Simulation summary

Within r2SCAN+rVV10, ZrAsTe (Immm) (no spin) is found to have a calculated band-gap energy of 0.00 eV.